Simulation summary

[r2SCAN+rVV10] vacuum-separated HfO2 (011) slab containing 8 cation planes and constructed from the non-centrosymmetric orthorhombic structure (space group Pca2_1), polar along c, added Cl⁻/H⁺ ion pairs at 1 per 37 Å² cell, anion on the positive face and cation on the negative (remark: not checked against measurements; the bare film is only metastable; sensitive to the arrangement of H): shift in bulk-based ionization potential from the bare-slab value (averaged over both surfaces) = 1.19 eV
[r2SCAN+rVV10] vacuum-separated ZrO2 (011) slab containing 8 cation planes and constructed from the non-centrosymmetric orthorhombic structure (space group Pca2_1), polar axis [001], 38 Å² surface cell with 1 × (N substituted for O on the P+ surface, H⁺ adsorbed on the P− surface) (remark: not checked against measurements; the bare film is only metastable; sensitive to the arrangement of H): shift in bulk-based ionization potential from the bare-slab value (averaged over both surfaces) = 0.00 eV
[HSE06 on r2SCAN+rVV10 geometries] freestanding (110)-oriented tetragonal Hf0.5Zr0.5O2 (P42/nmc) thin film with a thickness of 6 cation layers, 2 NH3 adsorbed on each side of the slab per 26 Å² cell, Hf and Zr on alternating planes, indexed to a 3.6 × 3.6 × 5.2 Å bulk cell (remark: not checked against measurements; the bare film is only metastable; it may have no barrier to the lower form; sensitive to the arrangement of H; only metastable): shift in bulk-based ionization potential from the bare-slab value (averaged over both surfaces) = -2.66 eV